Task: estimate the HSE06 result for antimony at the selenium position in ordered Ba0.5Sr0.5SeO3 (R-3, No. 148) (1 in 8) (remark: doubtful: the result may have an error that comes from the set-up or the analysis).
Answer: largest spin moment on one atom 0.156 μB

Q: What does OFR2 give for a sheet of CoRe2O8 (P-3m1) (2 layers)?
A: The density of states within about 0.2 eV of the Fermi level is 0.268 states/eV per atom, the spin polarisation near the Fermi level is -100 % and the largest spin moment on one atom is 2.591 μB.

Q: What does sX-LDA give for ordered Mg0.5Cd0.5S0.5Se0.5(110) surface (Pmn2_1, No. 31) (10.8 Å film)?
A: The ionization potential is 6.7 eV.

Task: estimate the HSE06 result for a neutral Ga vacancy (site 1 of 2) in Ga5AlAs6 (P31m) (36-atom cell).
Answer: calculated widest gap near the Fermi level 1.177 eV and calculated gap between filled and empty levels 0.000 eV

Q: What does HSE06 give for cadmium at the zinc position (site 2 of 2) in AuSr2Zn3 (Fmmm, No. 69) (1 in 18)?
A: The substitution energy is 0.0 eV.

Q: What does GAM give for Ge4SiSn(010) surface (Cm, No. 8) (8.2 Å film, hydrogen-capped) (remark: doubtful: it includes the strain energy of another functional's geometry)?
A: The surface energy relative to the bulk and H2 molecules is 0.245 J/m².

Q: What does PBEsol give for Sc substituting for Zn in kesterite Cu2ZnGeS4 (I-4) (1 in 5) (remark: doubtful: the moment doesn't fit the electron count, so bands are partly filled on this k-mesh)?
A: The net spin moment of the cell is 0.630 μB and the largest spin moment on one atom is 0.136 μB.

Q: What does HSE06 give for the (100) surface of Cu2MnSiS4 (I-42m) (10.6 Å film)?
A: The calculated band gap is 1.3 eV.